DFT results

When cubic Ag1 Ge1 Mn1 Pt1 [F-43m] is calculated with PBEsol, the density is 11.70 g/cm³, the mean distance to the nearest neighbour is 2.707 Å, the lattice constant a is 6.253 Å and the mean distance from the Pt site to its 8 nearest neighbours is 2.707 Å.
When trigonal N1 W2 [P-31m] (under biaxial strain of -1% in the (0001) plane) is calculated with PET-OMat-S (machine-learned potential), the energy relative to the unstrained cell is 2.367 meV/atom and the mean in-plane stress, positive in tension is -3.229 GPa.
When orthorhombic Hf1 N1 Ti1 [Cmmm] (uniaxial [001] strain of +2.4%) is calculated with PET-OMat-S (machine-learned potential), the volume is 14.1 Å³/atom.
When W3SeO12 [Pmm2] is calculated with PBE, the mean electron effective mass is 0.70 m_e.
We ran PBE+D3 on orthorhombic C2 O6 Sn1 [C222] (remark: doubtful: it includes the strain energy of another functional's geometry) and found that its formation energy is -0.84 eV/atom.
When orthorhombic Hf1 S4 Sn1 [Cmmm] is calculated with PBE, the density is 5.014 g/cm³, the mean distance to the nearest neighbour is 2.526 Å, the lattice constant a is 8.568 Å, the lattice constant b is 8.720 Å, the lattice constant c is 3.771 Å and the shortest distance from Sn to another atom is 2.536 Å.
We ran HSE06 on ScTaO4 [P21/c] and found that its calculated band gap is 4.13 eV.
When tetragonal Ba2 O6 Sn1 Ti1 [P4/mmm] is calculated with PBE, the volume is 14.1 Å³/atom.